According to PET-OMat-S (machine-learned potential), trigonal ordered Sn0.25Si0.75 (P3m1, trigonal) has a lowest zone-center optical phonon frequency (negative if imaginary) of 73.94 cm⁻¹.
According to DFT-LDA, Pb2CdI6 (P3m1) has a lowest zone-center optical phonon frequency (negative if imaginary) of 13.61 cm⁻¹.
According to GGA-PBEsol, hexagonal Cu3Sn intermetallic (P63/mmc, hexagonal) ([1-100] axis strained uniaxially by +1.5%) has a lowest zone-center optical phonon frequency (negative if imaginary) of 83.97 cm⁻¹.
According to GGA-PBEsol, trigonal InGaPAs (P3m1, trigonal) (at 3 gigapascals) has a lowest zone-center optical phonon frequency (negative if imaginary) of 39.26 cm⁻¹.
According to MACE-MPA-0 (machine-learned potential), orthorhombic ScSn2TaO6 (scandium tin tantalum oxide) (Pmm2, orthorhombic) has a lowest zone-center optical phonon frequency (negative if imaginary) of -120.2 cm⁻¹.
At the GFN1-xTB (tight binding) level, 1T-TiSe2 (at 3 gigapascals) (remark: doubtful: it relaxed to a cell whose proportions differ from the given one's by over 8%) shows a lowest zone-center optical phonon frequency (negative if imaginary) of 132.4 cm⁻¹.
At the r2SCAN meta-GGA level, hexagonal La2O3 (biaxially strained by +1.5% in the (0001) plane) shows a lowest zone-center optical phonon frequency (negative if imaginary) of 102.2 cm⁻¹, a direction-averaged optical dielectric constant of 4.469, a mean long-wavelength refractive index of 2.114 and a Δn (n_e − n_o) of -0.013. Experiment gives unstrained La2O3 (P-3m1) an electronic permittivity of 4 (from refractive index squared) and a refractive index of 1.89 (at 2000 nm).
At the PET-OMat-S (machine-learned potential) level, Hf2W2N5 (C2/m) shows a lowest zone-center optical phonon frequency (negative if imaginary) of 71.51 cm⁻¹.
At the GGA-PBE level, trigonal CdZnSSe (P3m1, trigonal) shows a lowest zone-center optical phonon frequency (negative if imaginary) of 35.31 cm⁻¹.
According to GGA-PBE, tetragonal ZnCuO2 (zinc copper oxide) (P4/mmm, tetragonal) has a lowest zone-center optical phonon frequency (negative if imaginary) of -269.8 cm⁻¹.
According to GGA-PBEsol, cubic Cu3NbO4 (copper niobium oxide) (P-43m, cubic) has a lowest zone-center optical phonon frequency (negative if imaginary) of -71.02 cm⁻¹.
According to MACE-MPA-0 (machine-learned potential), trigonal Cd2Zn6S5Se3 (P3m1, trigonal) has a lowest zone-center optical phonon frequency (negative if imaginary) of 18.63 cm⁻¹.
At the revPBE+D3(BJ) level, CaMgSeTe (R3m) shows a lowest zone-center optical phonon frequency (negative if imaginary) of 106.0 cm⁻¹.
At the GGA-PBEsol level, trigonal Ga2NP (P3m1, trigonal) (+2.4% strain along the [0001] axis, no transverse cell relaxation) shows a lowest zone-center optical phonon frequency (negative if imaginary) of 93.73 cm⁻¹.
According to rVV10, SnGeSe2 (Pmn21) (on the lattice of SnGeS2) has a lowest zone-center optical phonon frequency (negative if imaginary) of 38.27 cm⁻¹.
At the Stillinger-Weber (force field) level, hexagonal CdS (strained +2.25% in shear between [11-20] and [0001]) shows a lowest zone-center optical phonon frequency (negative if imaginary) of 96.30 cm⁻¹.
According to GGA-PBEsol, cubic PtNiSi (platinum nickel silicide) (F-43m, cubic) (at 10 gigapascals) has a lowest zone-center optical phonon frequency (negative if imaginary) of 217.6 cm⁻¹.
At the r2SCAN meta-GGA level, chalcopyrite MgSiN2 (I-42d) (-3.6% biaxial strain in the (001) plane, other dimensions held) shows a lowest zone-center optical phonon frequency (negative if imaginary) of 329.4 cm⁻¹.
At the MACE-MPA-0 (machine-learned potential) level, monoclinic ordered RuGe0.125Si0.875 (Cm, monoclinic) shows a lowest zone-center optical phonon frequency (negative if imaginary) of 103.0 cm⁻¹.
At the PBE+rVV10L level, tetragonal KMgScN2 (potassium magnesium scandium nitride) (P-4m2, tetragonal) shows a lowest zone-center optical phonon frequency (negative if imaginary) of 54.17 cm⁻¹.
According to PET-OMAD-S (machine-learned potential), L12 NbCo3 (Pm-3m, cubic) (biaxially strained by -1% in the (001) plane) has a lowest zone-center optical phonon frequency (negative if imaginary) of 196.8 cm⁻¹.
At the GGA-PBE level, trigonal LiInTe2 (lithium indium telluride) (P3m1, trigonal) (+2.25% (0001) biaxial strain, out-of-plane dimension fixed) shows a lowest zone-center optical phonon frequency (negative if imaginary) of 35.30 cm⁻¹.
At the Stillinger-Weber (force field) level, HgCdTe2 (P63mc) shows a lowest zone-center optical phonon frequency (negative if imaginary) of 28.34 cm⁻¹.
According to GGA-PBEsol, CuAu-I ordered In0.5Ga0.5As (P-4m2, tetragonal) (+1.6% (001) biaxial strain, out-of-plane dimension fixed) has a lowest zone-center optical phonon frequency (negative if imaginary) of 61.68 cm⁻¹.
According to GGA-PBE, trigonal ordered ZnS0.5Se0.5 (P3m1, trigonal) (biaxially strained by +2% in the (0001) plane) has a lowest zone-center optical phonon frequency (negative if imaginary) of 61.00 cm⁻¹.
According to MACE-MPA-0 (machine-learned potential), trigonal In2BSb3 (P-3m1, trigonal) has a lowest zone-center optical phonon frequency (negative if imaginary) of 11.51 cm⁻¹.
At the MACE-MPA-0 (machine-learned potential) level, tetragonal CoPdSi4 (cobalt palladium silicide) (I41/amd, tetragonal) shows a lowest zone-center optical phonon frequency (negative if imaginary) of 91.97 cm⁻¹.
According to SevenNet-0 (machine-learned potential), tetragonal Sr2Ti2P2OF2 (I4/mmm, tetragonal) has a lowest zone-center optical phonon frequency (negative if imaginary) of 84.56 cm⁻¹.
At the GGA-PBEsol level, zinc-blende CuCl (biaxially strained by +1.5% in the (110) plane) shows a lowest zone-center optical phonon frequency (negative if imaginary) of 170.6 cm⁻¹.
At the MACE-MPA-0 (machine-learned potential) level, hexagonal Ti4InAlN2 (titanium indium aluminum nitride) (P-6m2, hexagonal) shows a lowest zone-center optical phonon frequency (negative if imaginary) of 78.51 cm⁻¹.
According to EAM (force field), rhombohedral Co2PtNi2 intermetallic (R-3m, rhombohedral) has a lowest zone-center optical phonon frequency (negative if imaginary) of 57.93 cm⁻¹.
At the DFT-LDA level, ferroelectric LiNbO3 (R3c) (+3% biaxial strain in the (0001) plane, other dimensions held) shows a lowest zone-center optical phonon frequency (negative if imaginary) of 135.7 cm⁻¹.